When tetragonal MgRh3V2 (P4/mmm) is calculated with r²SCAN, the NN V–Rh separation is 2.55 angstrom and the NN Mg–Rh separation is 2.75 angstrom. When SrHfO3 (P4/mbm) is calculated with HSE06, the calculated band-gap energy is 5.3 eV. Measurements on SrHfO3 (cubic perovskite, Pm-3m) find a band gap of 6.1 eV. We ran r²SCAN on monoclinic AsF8Rb2 (C2/m) and found that its energy above hull (E_hull) is 44 meV per atom, its cohesion energy is 3.48 eV atom⁻¹ and its ρ_calc is 3.12 g/cm³. We ran r²SCAN on orthorhombic AgAuTi2 (Pmma) and found that its mean net atomic charge of Ti from Bader analysis is 0.88 e, its mean net atomic charge of Ag from Bader analysis is -0.60 e and its mean net atomic charge of Au from Bader analysis is -1.16 e. When Pt3Sb (Cmmm) is calculated with r²SCAN, the electric field gradient Vzz at Sb is -4.65 ×10²¹ V/m², the electric field gradient asymmetry η at the antimony nucleus is 0.19, the Sb quadrupolar coupling constant CQ (absolute value) is 61.1 MHz and the highest-frequency Sb NQR line is 18.2 MHz. We ran r²SCAN on AgGa5Al6 (C2/m) and found that its n(Ag 4d) per atom summed over filled states is 9.7, its Ag 4d-band center vs. EF (occupied states) is -5.91 eV, its n(Ga 4s) per atom summed over filled states is 1.2, its Ga 4s-band center vs. EF (occupied states) is -5.69 eV, its n(Ga 4p) per atom summed over filled states is 2.0 and its Ga 4p-band center vs. EF (occupied states) is -4.49 eV. We ran r²SCAN+U on K4Na2Fe(HF2)3F6 (P2) and found that its n-type DOS effective mass is 21 m0, its conduction-band effective DOS at 300 K is 2.4e+21 cm⁻³, its energy separation to the next conduction band of the same spin is 0.00 eV, its absolute energy difference between the majority- and minority-spin conduction band edges is 2.93 eV, its hole eff. mass is 9.7 m0 and its valence-band density-of-states effective mass is 6.6 m0. We ran r²SCAN on monoclinic CTe3Ti3 (P2_1/m) and found that its CIELAB lightness L* is 69, its redness (a*) is 4, its b* value is 0.00 and its metric chroma C*ab is 4. We ran r²SCAN+rVV10 on monoclinic Cs2Na2Se4U (C2/m) and found that its mean net atomic charge of Cs from Bader analysis is 0.78 e, its mean net atomic charge of Na from Bader analysis is 0.81 e, its mean net atomic charge of U from Bader analysis is 2.00 e and its mean net atomic charge of Se from Bader analysis is -1.29 e. When monoclinic AuEuGdTe3 (P2_1/m) is calculated with HSE06, the calculated Eg^dir is 0.55 eV. We ran r²SCAN on Cu3PS4 (P-43m) and found that its mean net atomic charge of Cu from Bader analysis is 0.56 e, its mean net atomic charge of P from Bader analysis is 1.18 e and its mean net atomic charge of S from Bader analysis is -0.72 e. When hexagonal GaNi2Ti (P6_3/mmc) is calculated with r²SCAN, the bulk elastic modulus is 176 GPa.